r²SCAN gives La3Pd4Zn4 [Immm, #71] a 1D u_rms(La) at 298 K of 0.111 angstrom, a 1D u_rms(Pd) at 298 K of 0.116 angstrom and a 1D u_rms(Zn) at 298 K of 0.123 angstrom.
r2SCAN+rVV10 gives AsIrS4 [C2/m, #12] a 1D u_rms(Ir) at 298 K of 0.065 angstrom, a 1D u_rms(As) at 298 K of 0.079 angstrom and a 1D u_rms(S) at 298 K of 0.079 angstrom.
r2SCAN+U gives NaMnCrF6 [P321] a 1D u_rms(Na) at 298 K of 0.116 angstrom, a 1D u_rms(Mn) at 298 K of 0.100 angstrom, a 1D u_rms(Cr) at 298 K of 0.094 angstrom and a 1D u_rms(F) at 298 K of 0.123 angstrom.
r²SCAN predicts that pyrite-type N2Si has a 1D u_rms(Si) at 298 K of 0.042 angstrom and a 1D u_rms(N) at 298 K of 0.046 angstrom.
r2SCAN+rVV10 predicts that Ca2PbAlF9 [P-1] has a 1D u_rms(Ca) at 298 K of 0.082 angstrom, a 1D u_rms(Pb) at 298 K of 0.106 angstrom, a 1D u_rms(Al) at 298 K of 0.081 angstrom and a 1D u_rms(F) at 298 K of 0.111 angstrom.
r2SCAN+rVV10 gives AuClF3P [Pnma, #62] a 1D u_rms(Au) at 298 K of 0.160 angstrom, a 1D u_rms(P) at 298 K of 0.157 angstrom, a 1D u_rms(Cl) at 298 K of 0.182 angstrom and a 1D u_rms(F) at 298 K of 0.192 angstrom.
r²SCAN gives TiPtGa [P63/mmc] a 1D u_rms(Ti) at 298 K of 0.080 angstrom, a 1D u_rms(Pt) at 298 K of 0.076 angstrom and a 1D u_rms(Ga) at 298 K of 0.083 angstrom.
r²SCAN gives Ni3Sn4 [C2/m, #12] a 1D u_rms(Ni) at 298 K of 0.083 angstrom and a 1D u_rms(Sn) at 298 K of 0.080 angstrom.
r²SCAN predicts that YCuS2 [P212121] has a 1D u_rms(Y) at 298 K of 0.091 angstrom, a 1D u_rms(Cu) at 298 K of 0.131 angstrom and a 1D u_rms(S) at 298 K of 0.090 angstrom.
r2SCAN+U gives B2Mn3O6 [Pnnm, #58] a 1D u_rms(Mn) at 298 K of 0.085 angstrom, a 1D u_rms(B) at 298 K of 0.074 angstrom and a 1D u_rms(O) at 298 K of 0.084 angstrom.
r2SCAN+rVV10 predicts that F6SnZr [P2/c, #13] has a 1D u_rms(Zr) at 298 K of 0.079 angstrom, a 1D u_rms(Sn) at 298 K of 0.102 angstrom and a 1D u_rms(F) at 298 K of 0.117 angstrom.
r²SCAN gives B2Na2O10TeTm2 [P21/c, #14] a 1D u_rms(Na) at 298 K of 0.126 angstrom, a 1D u_rms(Tm) at 298 K of 0.064 angstrom, a 1D u_rms(B) at 298 K of 0.075 angstrom, a 1D u_rms(Te) at 298 K of 0.059 angstrom and a 1D u_rms(O) at 298 K of 0.086 angstrom.